Q: What does DD-PBE0 on HSE06 geometries give for a Ta–N defect pair (Ta_Hf–N_O) in o-HfO2 (space group Pca21) (charge +1, spin 1/2, on the O site with 3 Hf at a mean 2.10 Å, about C1 symmetry, nucleus: O with 3 Hf at 2.03 to 2.16 Å, 2.68 Å from the atom with the most spin) (remark: the electron may be partly the host's own)?
A: The isotropic ¹⁷O HFCC is -11.5 MHz, the axial component of the ¹⁷O hyperfine tensor, (A∥ − A_iso)/2 is -6.56 MHz, the oxygen-17 quadrupole coupling constant (QCC) is 1.85 MHz and the atomic spin population (Voronoi partitioning) is 0.038 electrons.

Q: What does CCSD(T)//ωB97X-D3(BJ) give for the gas-phase formation of Rh(CH3CH2O)(CO)2 and HCl from RhCl(CO)2 and CH3CH2OH by protonolysis (remark: the same calculation in ωB97M-V missed its lab check on activation energies; the saddle lies below the separated products; its basis overbinds saddles with such heavy atoms, so the barrier is probably too low)?
A: The ΔH‡(298 K) relative to separated reactants on the singlet surface is 26.4 kJ/mol.

Task: estimate the r2SCAN result for an O atom (bonded to 3 In and 1 Ga; 3.16 Å from the defect) at an O vacancy (charge 0; the missing O was bonded to 1 In and 2 Ga; nearest metals Ga at 1.5 Å, Ga at 1.8 Å, In at 2.9 Å, In at 2.9 Å and Zn at 3.2 Å) in amorphous mixed oxide of indium, gallium and zinc in the atomic proportions 1:2:1 (remark: not checked against measurements; a learned potential made the glass; with the core hole its sign may differ).
Answer: initial-state O 1s core-level binding energy shift relative to the O average in the defect-free film 0.07 eV and O 1s binding energy shift without final-state effects, relative to the same atom in the absence of the defect 0.07 eV

Q: What does HSE06 on r2SCAN geometries give for a Zn atom (bonded to 4 O; 3.84 Å from the defect) at an O vacancy holding one H (charge -1; as H on metal; the missing O was bonded to 1 Ga and 2 Zn; nearest metals Zn at 1.3 Å, Zn at 2.0 Å, Ga at 2.7 Å, Ga at 3.2 Å and Ga at 3.4 Å) in amorphous ternary oxide containing gallium and zinc in a mole ratio of 1 to 2 (remark: such values missed their lab check; a learned potential made the glass; metals trap two of the electrons, and in HSE06 such forms are almost never as stable as charge +1)?
A: The QCC C_Q for Zn-67 is 27.2 MHz.

Task: estimate the RPBE on rescaled r2SCAN geometries result for the N-O pair (interstitial N and interstitial O) in Co (space group Fm-3m) (pair at 4.30 Å in a cell of 108 lattice sites, no bridging host atoms, 6 Co in the first shell of N, 6 in that of O) (remark: not checked against measurements).
Answer: binding energy (positive for attraction) -0.020 eV

Q: What does r2SCAN give for an Y–Al defect pair (Y_Ti–Al_Ti) in anatase (TiO2) (most stable geometry for each charge state) (remark: not checked against measurements)?
A: The relaxation volume for q = -2, EF at the VBM is 12.0 Å3, the relaxation volume for q = -2, EF at the CBM is 13.1 Å3, the formation energy shift per percent of tensile biaxial (001) strain, q = -2, at EF = EV is -196 meV/%, the lowest slope of formation energy vs. tensile strain among defect orientations, uniaxial stress along [100], charge -2, Fermi level at the valence band maximum is -84 meV/% and the maximum strain derivative of the defect formation energy over orientations, uniaxial tension along [100], charge state -2, Fermi level at the VBM is -75 meV/%.

Q: What does r2SCAN give for the Al-O pair (Al on Ru's site and interstitial O) in Ru (space group P63/mmc) (96-site supercell) (remark: not checked against measurements; only an order of magnitude, with no vibrational entropy)?
A: The log10 of the equilibrium association constant K = [XY]/([X][Y]) in dilute solution at 100 °C (pair and free-solute concentrations per host atom) is 16.6 and the log10 of the equilibrium association constant K = [XY]/([X][Y]) in dilute solution at 400 °C (pair and free-solute concentrations per host atom) is 9.2.

Task: estimate the r2SCAN+rVV10 result for polar orthorhombic (Pca21) ZrO2 with La on 6.25% of the cation sites and compensating vacancies on 1.56% of the O sites ((111) film at 0% biaxial strain, one quasi-random Zr30La2O63 cell, uniform polarization reversal with oxygen crossing the cation planes, through Pbcm).
Answer: mean anion travel with respect to the cation sublattice 0.708 Å and average effective charge carried by an anion during switching -2.02 e

Task: estimate the harmonic transition-state theory on optB88-vdW//rev-vdW-DF2 result for the NH3* + I* → NH2* + HI* step on Ni/Si-terminated NiSi(010) in the b < a < c axis setting (remark: the same calculation in rev-vdW-DF2 missed its lab check on barriers).
Answer: log10 of the forward rate coefficient in s⁻¹ per surface site at 200 °C, for unit coverages of the reactants -0.9, log10 of the forward rate coefficient in s⁻¹ per surface site at 300 °C, for unit coverages of the reactants 1.6, log10 of the forward rate coefficient in s⁻¹ per surface site at 400 °C, for unit coverages of the reactants 3.4 and base-10 logarithm of the per-site reverse rate constant in s⁻¹ at 300 °C and unit coverages 11.0

Q: What does r2SCAN+rVV10 give for Si-doped layered hexagonal Al0.75Sc0.25N with charge-compensating cation vacancies (Si on 6.25%, vacancies on 2.08% of cation sites), layers held flat (epitaxially strained to the (0001) plane of the wurtzite phase at -1% biaxial strain, single Al32Sc12Si3N48 SQS) (remark: not checked against measurements)?
A: The unit-cell dimension a is 3.180 Å and the lattice constant c is 4.558 Å.

Q: What does LAK on r2SCAN geometries give for an O atom (bonded to 1 In and 2 Zn at 1.89 to 2.14 Å) in amorphous mixed oxide of indium, gallium and zinc in the atomic proportions 2:1:3 (non-defective cell, melt-quench realization 4) (remark: such values missed their lab check; a learned potential made the glass)?
A: The ¹⁷O C_Q is 3.17 MHz.

Q: What does r2SCAN ΔSCF give for an O atom (neighbours Zn at 1.94 Å (which has 4 O), Zn at 2.05 Å (5 O), In at 2.18 Å (5 O), In at 2.24 Å (6 O)) in amorphous ternary oxide containing indium and zinc in a mole ratio of 1 to 2 (non-defective cell, melt-quench realization 5) (remark: not checked against measurements; a learned potential made the glass)?
A: The ΔBE(O 1s) relative to the O mean in the defect-free film is -0.05 eV.

Q: What does r2SCAN ΔSCF give for an O atom (neighbours Ga at 1.92 Å (which has 6 O), Ga at 1.97 Å (5 O), In at 2.06 Å (5 O); 2.52 Å from the defect) at an O vacancy (charge 0; the missing O was bonded to 2 In and 1 Ga; nearest metals Ga at 1.5 Å, In at 1.9 Å, In at 2.4 Å, In at 3.2 Å and Ga at 3.3 Å) in amorphous ternary oxide containing indium and gallium in a mole ratio of 2 to 1 (remark: not checked against measurements; a learned potential made the glass)?
A: The ΔBE(O 1s) relative to the O mean in the defect-free film is -0.32 eV.

Q: What does r2SCAN ΔSCF give for a Zn atom (neighbours O at 1.95, 1.95, 2.00 and 2.10 Å; nearest metal Zn at 2.86 Å; 2.65 Å from the defect) at an O vacancy (charge +2; the missing O was bonded to 2 In and 1 Zn; nearest metals In at 2.4 Å, In at 2.4 Å, Zn at 2.7 Å, Zn at 3.0 Å and Zn at 3.4 Å) in amorphous ternary oxide containing indium and zinc in a mole ratio of 1 to 3 (remark: not checked against measurements; a learned potential made the glass; without the cell's charged background, about 0.2 eV higher per unit of positive charge)?
A: The ΔBE(Zn 2p) relative to the Zn mean in the defect-free film is 0.14 eV.

Q: What does r2SCAN give for an O atom (bonded to 2 In and 2 Ga; 2.76 Å from the defect) at an O vacancy holding one H (charge +1; as H on metal; the missing O was bonded to 2 In and 2 Ga; nearest metals In at 2.1 Å, Ga at 2.2 Å, Ga at 2.4 Å, In at 2.5 Å and Zn at 2.9 Å) in amorphous mixed oxide of indium, gallium and zinc in the atomic proportions 2:3:1 (remark: not checked against measurements; a learned potential made the glass; without the cell's charged background, about 0.2 eV higher per unit of positive charge; with the core hole its sign may differ)?
A: The initial-state O 1s core-level binding energy shift relative to the O average in the defect-free film is 0.27 eV and the O 1s binding energy shift without final-state effects, relative to the same atom in the absence of the defect is 0.29 eV.

Task: estimate the DD-r2SCAN result for an O–Al defect pair (O_N–Al_Si) in sinoite (Si2N2O) (most stable geometry for each charge state) (remark: not checked against measurements).
Answer: trap level Et − Ev (0/+1) 0.92 eV, pressure dependence of the (+1/0) level above EV, d(ET − EV)/dP 11 meV/GPa and pressure coefficient of the depth of the (+1/0) charge transition level below the conduction band edge 52 meV/GPa

Task: estimate the r2SCAN result for B-for-Ru substitution in amorphous Ru72B28 (arithmetic mean over sites) (remark: not checked against measurements; a learned potential made the glass; sites were chosen for an easy hop of the host's atom).
Answer: Em into a neighbouring V_Ru 1.02 eV

Q: What does r2SCAN give for a Zn atom (bonded to 4 O; 2.73 Å from the defect) at an O vacancy with one H 2.1 Å away (charge -1; as H on metal; the missing O was bonded to 1 In and 3 Zn; the metals nearest to the vacant site are Zn at 1.6 Å, Zn at 1.9 Å, In at 2.0 Å, Zn at 2.7 Å and Zn at 3.3 Å) in amorphous mixed oxide of indium, gallium and zinc in the atomic proportions 3:1:1 (remark: not checked against measurements; a learned potential made the glass; it may ionize in a larger cell; metals trap two of the electrons, and in HSE06 such forms are almost never as stable as charge +1; without the cell's charged background, about 0.2 eV higher per unit of positive charge; with the core hole its sign may differ)?
A: The initial-state Zn 1s core-level binding energy shift relative to the Zn average in the defect-free film is 0.25 eV and the Zn 1s binding energy shift without final-state effects, relative to the same atom in the absence of the defect is 0.11 eV.

Q: What does r2SCAN give for ZnO (space group P63mc) (wurtzite phase, tensile loading in the [0001] direction under 8 GPa constant confining pressure, remaining stresses relaxed, stress and strain measured from the hydrostatically compressed state)?
A: The ΔH at tensile strain ε = 15% is 133.9 meV/atom, the ΔH at tensile strain ε = 17.5% is 186.2 meV/atom, the ΔH at tensile strain ε = 20% is 246.0 meV/atom, the ΔH at tensile strain ε = 22.5% is 310.8 meV/atom, the ΔH at tensile strain ε = 23.8% is 343.4 meV/atom and the ΔH at tensile strain ε = 25% is 373.4 meV/atom.

Q: What does PBEsol on r2SCAN geometries give for interstitial Re in Ti2CN (space group I41/amd) (an ordered alloy) (remark: not checked against measurements)?
A: The solution energy of Re relative to bulk Re is 10.02 eV.

Task: estimate the HSE06 on r2SCAN geometries result for an O atom (bonded to 3 In and 1 Ga; 3.13 Å from the defect) at interstitial H (charge -1; as H on metal; nearest metals In at 1.9 Å, In at 2.2 Å, Ga at 2.9 Å, Zn at 2.9 Å and In at 3.1 Å) in amorphous mixed oxide of indium, gallium and zinc in the atomic proportions 10:1:1 (remark: such values missed their lab check; a learned potential made the glass; usually not the lowest form at this charge).
Answer: ¹⁷O C_Q -3.89 MHz

Task: estimate the DD-PBE0 on HSE06 geometries result for Mg on Al's site next to Si on Al's site in alpha-Al2O3 (space group R-3c) (charge -1, spin 1/2, about C1 symmetry, nucleus: O with 3 Al at 1.80 to 1.92 Å, 2.34 Å from the atom with the most spin) (remark: this charge is never the stable one).
Answer: isotropic ¹⁷O HFCC -103 MHz, axial component of the ¹⁷O hyperfine tensor, (A∥ − A_iso)/2 -12.3 MHz, oxygen-17 quadrupole coupling constant (QCC) 2.46 MHz and atomic spin population (Voronoi partitioning) 0.089 electrons

Task: estimate the HISS result for an O vacancy near the interface of SiO2 on Si0.75Ge0.25(110) strained to Si (0.3 Å into the amorphous SiO2 from interface 1, at a site bonded to 2 Si, Fermi level at the VBM of Si0.75Ge0.25, against O2 molecules) (remark: one site in one model; not checked against measurements).
Answer: formation energy (q = 0) 4.81 eV

Task: estimate the PBEsol on HSE06 geometries result for Bi substituting for Y (Bi_Y) in cubic Y2O3 (space group Ia-3) (charge +1, spin 1/2, on the Y site with 6 O at a mean 2.28 Å, about S6 symmetry, nucleus: Y with 6 O at 2.22 to 2.37 Å, 3.55 Å from the atom with the most spin, mean of 6 alike) (remark: this charge is never the stable one; the isotropic part lacks core polarization).
Answer: ⁸⁹Y Fermi contact coupling a_iso 0.31 MHz and anisotropic ⁸⁹Y hyperfine parameter b (A∥ = a + 2b) -0.12 MHz